InAlSbBi [R3m], In_Sb[0] defect, vs. pure elements, 28 atoms/cell / PET-OMat-S+D3(BJ) (machine-learned potential) / ΔEf 1.46 eV
Bi2O2S [I4/mmm], N substituting for O, 1 in 10 / GGA-PBEsol / largest on-site spin moment 0.186 μB
Sc₄InN₅ [R3̄m], V_Sc[0] defect (site 2 of 2), supercell of 30 atoms / r²SCAN (remark: doubtful: the moment doesn't fit the electron count, so bands are partly filled on this k-mesh) / net spin magnetic moment per cell 1.882 μB / largest on-site spin moment 0.198 μB
zirconium nitride [P6₃/mmc] / GGA-PBE / a 3.194 Å / lattice parameter c 5.495 Å / density 7.199 g/cm3 / ⟨dNN⟩ 2.299 Å / shortest interatomic distance d_min 2.299 Å; vs experimental value: ZrN (fcc, Fm-3m): density = 7.32 g/cm³
MgZnO₂ [R3̄m], V_O[0] defect, supercell of 64 atoms / r²SCAN / calculated max. energy gap near EF 2.397 eV / calculated E_gap (HOMO-LUMO) 2.397 eV; vs experimental value: Mg0.5Zn0.5O (alloy): band gap = 4.5 eV (film, metastable solid solution)
Na2Pb7 [P-3m1] / r²SCAN / N(E) within ~0.4 eV of EF 0.478 states/eV per atom
sodium niobate [R3c], (112̄0) surface plane, 11.0 Å thick layer / GGA-PBEsol / ⟨dNN⟩ 1.972 Å / film thickness (nucleus to nucleus) 10.25 Å / shortest interatomic distance d_min 1.785 Å
H-LaBO3 [P21/m] / GGA-PBE / shortest interatomic distance d_min 1.380 Å
indium monotelluride [P6₃/mmc] / LDA (remark: doubtful) / ⟨vF⟩ 7.043 10⁵ m/s
In₂SeS [R3m], sheet, 3-layer slab / PBE+D3(BJ) (remark: doubtful) / IP 5.93 eV
MgAl [R3̄m], In_Al defect, 1 of 16 replaced / GGA-PBEsol / N(E) within ~0.4 eV of EF 0.434 states/eV per atom
Ta₃Ge₄Si₂ [C222], (001) surface plane, 6.7 Å thick layer / r²SCAN / N(E) within ~0.2 eV of EF 0.927 states/eV per atom
Cu2As [P4/nmm] / revPBE / N(E) within ~0.4 eV of EF 0.315 states/eV per atom
FePd₂Ni₄ [C2/m], (100) surface plane, 4.2 Å thick layer / GGA-PBEsol / total magnetic moment per atom 0.96 Bohr magnetons per atom
GeSiO4 [Cc] / GGA-PBE / average distance d_avg from Ge to the 4 nearest atoms 1.759 Å
2H-SiC [P63mc], N substituting for C, 25% N / r²SCAN / a 3.045 Å / lattice parameter c 5.054 Å / mean dopant–neighbour distance over the 4 closest atoms 1.891 Å / ΔV/V (per-atom volumes) -1.785 %
wurtzite InN [P63mc], C substituting for N, 1 in 18 / MACE-MPA-0 (machine-learned potential) / substitution energy E_sub 1.77 eV
Si₃CGe₂ [I4̄m2], Sb_Ge defect, 25% Sb-doped / LDA (remark: doubtful) / ΔV/V (per-atom volumes) 4.567 %
HgMg3S3Se [P3m1], (11-20) surface, 4.1 Å film / WC (remark: doubtful: it includes the strain energy of another functional's geometry) / surface formation energy 0.36 J m-2
GeSi₅N₈ [I4̄] / PBE0@PBE / calculated max. energy gap near EF 5.891 eV / calculated E_gap (HOMO-LUMO) 5.891 eV
tetragonal tin monoxide, sheet, 2-layer slab / optB88-vdW / cleavage energy Ecl 0.38 J m-2
Ni₂GeSi [Pmm2], (110) surface plane, 6.9 Å thick layer / GGA-PBE / ⟨dNN⟩ 2.357 Å / film thickness (nucleus to nucleus) 4.831 Å / shortest interatomic distance d_min 2.304 Å
TiRh [P6̄m2], (112̄0) surface plane, 7.1 Å thick layer / GGA-PBEsol / N(E) within ~0.2 eV of EF 1.508 states/eV per atom
Ag2Cd [Immm], (001) surface, 4.5 Å film / GGA-PBEsol / work function φ 4.30 eV
dolomite-type BaB₂TiO₆, Sb_Ti defect, 1 of 4 replaced / SevenNet-l3i5 (machine-learned potential) / substitution energy E_sub 5.90 eV
Ni₃In₂Sb₂ [C2/m] / GGA-PBE / shortest interatomic distance d_min 2.626 Å
Zn₃SSe₂ [P6₃mc], I_Se defect (site 1 of 2), 25% I-doped / GGA-PBEsol (remark: doubtful) / net spin magnetic moment per cell 0.469 μB / largest on-site spin moment 0.120 μB
Al₂CS [R3m], (112̄0) surface plane, 6.8 Å thick layer / GGA-PBE / IP 4.06 eV
FeCo₈Se₄S₄ [I4/mmm] / r²SCAN (remark: doubtful: it includes the strain energy of another functional's geometry) / excess enthalpy over a mechanical mixture of Fm3̄m FeCo₈S₈ and Fm3̄m FeCo₈Se₈ 23.31 meV/atom
CdBiS₂Br [C2/m], (110) surface plane, 7.8 Å thick layer / revPBE / IP 6.08 eV
In2AsSb [P3m1] / PBE+D3(BJ) / formation energy per atom -0.07 eV per atom
Ni₃Fe [I4/mmm] / GGA-PBEsol / a 3.484 Å / lattice parameter c 6.970 Å / density 9.101 g/cm3 / ⟨dNN⟩ 2.464 Å / shortest interatomic distance d_min 2.464 Å